r2SCAN gives F24 Ni8 Tl1 in Pm-3 (wavelength: 555, thickness: 200) a redness a* of 30, a yellowness b* of -5, a chroma C* of 30, a share of sunlight that a flat surface absorbs of 73 %, a transmittance of daylight through a film 200 nm thick of 15 % and a width of the hyperbolic range of photon energy of 0.00 eV.
r²SCAN+D4 gives F24 Ge4 Hg9 Y2 in P-1 (wavelength: 633, thickness: 10) a redness a* of 2, a yellowness b* of 7, a chroma C* of 7, a share of sunlight that a flat surface absorbs of 46 %, a transmittance of daylight through a film 10 nm thick of 77 % and a width of the hyperbolic range of photon energy of 1.25 eV.
r2SCAN predicts that Cu4MgNiGa2S8 in I-4m2 (wavelength: 555, thickness: 200) has a redness a* of 7, a yellowness b* of -13, a chroma C* of 15, a share of sunlight that a flat surface absorbs of 66 %, a transmittance of daylight through a film 200 nm thick of 17 % and a width of the hyperbolic range of photon energy of 0.00 eV.
r2SCAN predicts that Na9Cr5O10 in P-3m1 (wavelength: 633, thickness: 10) has a redness a* of 39, a yellowness b* of 11, a chroma C* of 40, a share of sunlight that a flat surface absorbs of 54 %, a transmittance of daylight through a film 10 nm thick of 89 % and a redness a* less yellowness b* of 28.
r2SCAN predicts that Ba3 La1 Mo2 O12 V2 in Pn-3m (wavelength: 555, thickness: 200) has a redness a* of 39, a yellowness b* of -13, a chroma C* of 41, a share of sunlight that a flat surface absorbs of 59 % and a transmittance of daylight through a film 200 nm thick of 27 %.
r2SCAN predicts that CaNbO3 in Pnma (wavelength: 633, thickness: 10) has a redness a* of 53, a yellowness b* of 20, a chroma C* of 57, a share of sunlight that a flat surface absorbs of 49 %, a transmittance of daylight through a film 10 nm thick of 96 % and a width of the hyperbolic range of photon energy of 0.00 eV.
r2SCAN gives Al3 Ca2 Hf18 N23 in R3m (wavelength: 800, thickness: 10) a redness a* of -6, a yellowness b* of 18, a chroma C* of 19, a share of sunlight that a flat surface absorbs of 15 %, a transmittance of daylight through a film 10 nm thick of 75 % and a width of the hyperbolic range of photon energy of 0.01 eV.
r2SCAN gives As2 Cs2 Ga1 K5 in C2/m (wavelength: 555, thickness: 200) a redness a* of 3, a yellowness b* of -17, a chroma C* of 17, a share of sunlight that a flat surface absorbs of 62 %, a transmittance of daylight through a film 200 nm thick of 11 % and a width of the hyperbolic range of photon energy of 0.25 eV.
PBEsol gives Bi4 Ga4 In8 O21 in Cm (wavelength: 633, thickness: 10) a redness a* of -18, a yellowness b* of 2, a chroma C* of 18, a share of sunlight that a flat surface absorbs of 59 %, a transmittance of daylight through a film 10 nm thick of 74 % and a width of the hyperbolic range of photon energy of 0.58 eV.
r2SCAN predicts that C15 Cl8 Mo4 N3 O4 in Amm2 (wavelength: 633, thickness: 10) has a redness a* of -7, a yellowness b* of 10, a chroma C* of 12, a share of sunlight that a flat surface absorbs of 56 %, a transmittance of daylight through a film 10 nm thick of 95 % and a width of the hyperbolic range of photon energy of 2.47 eV.
r²SCAN+rVV10 gives Hf1 In11 O24 Sn4 in C2 (wavelength: 633, thickness: 10) a redness a* of 2, a yellowness b* of 9, a chroma C* of 10, a share of sunlight that a flat surface absorbs of 82 %, a transmittance of daylight through a film 10 nm thick of 80 % and a width of the hyperbolic range of photon energy of 0.26 eV.
PBEsol predicts that B6 Be12 Si1 in P3m1 (wavelength: 633, thickness: 10) has a redness a* of 12, a yellowness b* of -7, a chroma C* of 14, a share of sunlight that a flat surface absorbs of 51 %, a transmittance of daylight through a film 10 nm thick of 68 % and a width of the hyperbolic range of photon energy of 0.00 eV.
PBEsol gives N13 Nb2 Si4 Ti2 W3 in P3m1 (wavelength: 555, thickness: 200) a redness a* of 5, a yellowness b* of -10, a chroma C* of 11, a share of sunlight that a flat surface absorbs of 53 %, a transmittance of daylight through a film 200 nm thick of 2 % and a width of the hyperbolic range of photon energy of 0.51 eV.
PBEsol gives P2 S4 Sr1 Y5 in P-3m1 (wavelength: 633, thickness: 10) a redness a* of -9, a yellowness b* of -15, a chroma C* of 17, a share of sunlight that a flat surface absorbs of 49 %, a transmittance of daylight through a film 10 nm thick of 76 % and a width of the hyperbolic range of photon energy of 0.00 eV.
PBEsol gives In3 O2 in P-3m1 (wavelength: 633, thickness: 10) a redness a* of 4, a yellowness b* of 2, a chroma C* of 5, a share of sunlight that a flat surface absorbs of 28 %, a transmittance of daylight through a film 10 nm thick of 67 % and a width of the hyperbolic range of photon energy of 1.25 eV.
r2SCAN gives Al4 Na1 O27 Re4 W3 in P2_1 (wavelength: 633, thickness: 10) a redness a* of 45, a yellowness b* of -22, a chroma C* of 51, a share of sunlight that a flat surface absorbs of 45 %, a transmittance of daylight through a film 10 nm thick of 98 % and a width of the hyperbolic range of photon energy of 0.28 eV.
PBEsol gives MgCuSn in F-43m (wavelength: 800, thickness: 10) a redness a* of -3, a yellowness b* of -31, a chroma C* of 31, a share of sunlight that a flat surface absorbs of 33 %, a transmittance of daylight through a film 10 nm thick of 41 % and a width of the hyperbolic range of photon energy of 0.00 eV.
PBEsol predicts that Cu4 Ge4 Li1 Mg4 in P-43m (wavelength: 633, thickness: 10) has a redness a* of -10, a yellowness b* of -26, a chroma C* of 28, a share of sunlight that a flat surface absorbs of 38 %, a transmittance of daylight through a film 10 nm thick of 50 % and a width of the hyperbolic range of photon energy of 0.00 eV.
r2SCAN predicts that Au15 Cu30 K14 in P4/mmm (wavelength: 633, thickness: 10) has a redness a* of 1, a yellowness b* of -6, a chroma C* of 6, a share of sunlight that a flat surface absorbs of 50 %, a transmittance of daylight through a film 10 nm thick of 50 % and a width of the hyperbolic range of photon energy of 0.10 eV.
r²SCAN+rVV10 gives Br1 Ga1 Hf3 In1 N3 Se1 in P-3 (wavelength: 633, thickness: 10) a redness a* of 1, a yellowness b* of 51, a chroma C* of 51, a share of sunlight that a flat surface absorbs of 42 %, a transmittance of daylight through a film 10 nm thick of 65 % and a width of the hyperbolic range of photon energy of 1.83 eV.
r²SCAN+rVV10 gives Cs6 In1 O3 in C2/m (wavelength: 555, thickness: 200) a redness a* of 22, a yellowness b* of 18, a chroma C* of 29, a share of sunlight that a flat surface absorbs of 67 %, a transmittance of daylight through a film 200 nm thick of 33 % and a width of the hyperbolic range of photon energy of 0.00 eV.
PBEsol gives PdPt2Al6 in P-3m1 (wavelength: 532, thickness: 10) a redness a* of -10, a yellowness b* of 43, a chroma C* of 44, a share of sunlight that a flat surface absorbs of 20 %, a transmittance of daylight through a film 10 nm thick of 60 % and a width of the hyperbolic range of photon energy of 0.00 eV.
r2SCAN gives Ga1 P2 Rb6 in Ibam (wavelength: 555, thickness: 200) a redness a* of 5, a yellowness b* of 6, a chroma C* of 7, a share of sunlight that a flat surface absorbs of 73 %, a transmittance of daylight through a film 200 nm thick of 5 % and a width of the hyperbolic range of photon energy of 0.22 eV.
r2SCAN predicts that N1 O32 W12 in Amm2 (wavelength: 555, thickness: 200) has a redness a* of 12, a yellowness b* of -12, a chroma C* of 17, a share of sunlight that a flat surface absorbs of 63 %, a transmittance of daylight through a film 200 nm thick of 25 % and a width of the hyperbolic range of photon energy of 0.26 eV.
r2SCAN predicts that O6 Ta2 Y1 in Pmc2_1 (wavelength: 633, thickness: 10) has a redness a* of 13, a yellowness b* of -13, a chroma C* of 19, a share of sunlight that a flat surface absorbs of 73 %, a transmittance of daylight through a film 10 nm thick of 94 % and a width of the hyperbolic range of photon energy of 0.05 eV.